First-principles data

* Al7N2P5 (No. 160): LDA (remark: doubtful: the gap is so narrow that the bands may be inverted) electron effective mass m* 0.20 m₀
* Zn5S4Se (R3m): GGA-PBEsol electron effective mass m* 0.15 m₀
* Ga4NPSbAs (I-4): r²SCAN electron effective mass m* 0.08 m₀
* KNaYScSe4 (P2/m): SOGGA (remark: doubtful) electron effective mass m* 0.65 m₀
* MgZn4STe4 (I-4): GGA-PBEsol electron effective mass m* 0.11 m₀
* Ba2SnOS3 (Immm): GGA-PBEsol electron effective mass m* 0.30 m₀
* LiZnBiF6 (No. 143): AM05 electron effective mass m* 0.74 m₀
* CsRbTl2Hg2S4 (No. 3): GGA-PBEsol electron effective mass m* 0.38 m₀
* CaBi2SO3 (No. 8): r²SCAN electron effective mass m* 0.48 m₀
* Ba2SrO3 (Immm): PBEsol+D3(BJ) electron effective mass m* 0.47 m₀
* Hf2PbGeO8 (No. 65): GGA-PBEsol electron effective mass m* 0.27 m₀
* In3GaS6 (R3): GGA-PBEsol electron effective mass m* 0.07 m₀
* ScFBrI (No. 160): r²SCAN+D3(BJ) (remark: doubtful) electron effective mass m* 1.27 m₀
* MgAg2ZrSe4 (No. 121): LDA electron effective mass m* 1.02 m₀
* Tl2ZnGeS4 (I-42m): HSE electron effective mass m* 0.31 m₀
* Na2InAsI6 (No. 146): r²SCAN (remark: doubtful) electron effective mass m* 0.47 m₀
* Mg3HgO4 (No. 47): r²SCAN electron effective mass m* 0.26 m₀
* Ga5P2AsBi2 (No. 5): r²SCAN (remark: doubtful: the gap is so narrow that the bands may be inverted) electron effective mass m* 0.02 m₀
* TiSiO4 (No. 20): LAK (remark: doubtful) electron effective mass m* 3.89 m₀
* Ag2Na3H5 (No. 12): GGA-PBEsol (remark: doubtful: two programs disagree under PBEsol) electron effective mass m* 0.63 m₀
* ZrSn2S4Se2 (Cm): r²SCAN+D3(BJ) electron effective mass m* 0.64 m₀
* HgZn3SeTeS2 (No. 25): r²SCAN electron effective mass m* 0.11 m₀
* Tl3ClBr2 (No. 164): PBEsol+SOC (remark: doubtful) electron effective mass m* 0.29 m₀
* Ca2AlGa3Te8 (Pm): r²SCAN electron effective mass m* 0.27 m₀